Formula & Case & Method & Remark & Result \\
\hline
Cl-passivated Si(001)-(2×1) with one C atom immediately below the reaction site & reaction SiCl2(g) + Cl* → SiCl3* (insertion in a surface bond) at a surface Si atom, slab model with a 2.36 nm² lateral cell & transition-state theory on ωB97M-V//r2SCAN+rVV10 with a CCSD(T) cluster correction & not checked against measurements & log₁₀ of the first-order rate constant for reaction from the adsorbed state, in s⁻¹, at 800 °C 9.1 \\
SiO2 on Si(110) & Si dangling bond (backed by three O) (charge 0; spin moment 1 μB; 4.3 Å into the amorphous SiO2 from the interface; nearest its centre are Si at 0.0 Å, O at 1.6 Å and O at 1.6 Å) in a stack & PBEsol on HSE06 geometries & atoms' shifts narrowly missed their lab check; one small model of the interface & initial-state Si 2p binding energy shift due to the defect, for a single atom 0.0 Å from the defect centre 0.32 eV; initial-state contribution to the defect-induced O 1s binding-energy shift ΔE$_B$, averaged over 3 atoms at a distance of 1.6 Å from the defect center 0.11 eV; initial-state Si 2p binding energy shift due to the defect, for a single atom 2.9 Å from the defect centre 0.03 eV; initial-state Si 2p binding energy shift due to the defect, for a single atom 3.0 Å from the defect centre 0.02 eV; initial-state Si 2p binding energy shift due to the defect, for a single atom 3.2 Å from the defect centre 0.03 eV; initial-state O 1s binding energy shift due to the defect, for a single atom 3.2 Å from the defect centre 0.02 eV \\
gas-phase reaction SeMe2 + H2O → SeMe(OH) + CH4 & - & CCSD(T)//PBE0-D3(BJ) & not checked against measurements & enthalpy of reaction at 298 K 54.2 kJ mol⁻¹ \\
the aqueous cleavage of the Ge-H bond of GeH(GeH3)2-H (a cluster model of germanium) by OH⁻ & 2 further explicit waters, etchant at 1 mol/L, associative path & LC-ωPBE-D3(BJ)/SMD//B3LYP-D4 & this method missed its lab check; rough, as its top isn't a saddle; ωB97M-V's barriers for Ge and SiGe are far above those from measured etch rates & overall free-energy barrier ΔG‡ (25 °C, largest climb from the reactants or any earlier minimum) 116.7 kJ mol⁻¹; log₁₀(k$_{TST}$/s⁻¹) per bond (25 °C, [etchant] = 1 M) -7.7 \\
the reaction HCO* → CH* + O* on Al-terminated RuAl(100) & - & r2SCAN+rVV10//rev-vdW-DF2 & the same calculation in rev-vdW-DF2 missed its lab check & activation energy from the adsorbed reactant 0.49 eV \\
Cu(111) (clean surface) & reaction C4H9S* + H2O → BuSH + OH* at a full inhibitor layer of butanethiol (bound by BuSH → C4H9S* + ½ H2; 6.1 per nm²), surface cell area 1.48 nm², p = 10 Pa & transition-state theory on r2SCAN+rVV10 & this method missed its lab check on layers' densities and losses & E$_a$ for desorption of the gaseous product (Arrhenius, 250 °C) 0.77 eV; log10(A$_{des}$ / s⁻¹) for the gaseous product at 250 °C 19.0; log10(k$_{des}$/s⁻¹) of the gaseous product at 250 °C 11.5 \\
gas-phase dissociative ionization e⁻ + AuMe(PMe3) → Au(PMe3)⁺ + CH3 + 2 e⁻ & - & B2GP-PLYP-D3(BJ)//ωB97X-D3(BJ) & not checked against measurements & thermodynamic threshold energy at 0 K 8.81 eV \\
(2×1)-reconstructed Si$_{0.5}$Ge$_{0.5}$(100) with each dimer atom capped by one H & reaction Si-H* + Si2H6 → Si-SiH2(SiH3)* + H2, surface cell area 1.22 nm², p = 10 Pa & transition-state theory on rev-vdW-DF2//r2SCAN+rVV10 & this method missed its lab check on sticking probabilities; one random arrangement of the alloy; other bonds change too; with estimated vibrations & log10 of the surface reaction rate constant relative to the adsorbed state, k in s⁻¹, T = 250 °C -6.4 \\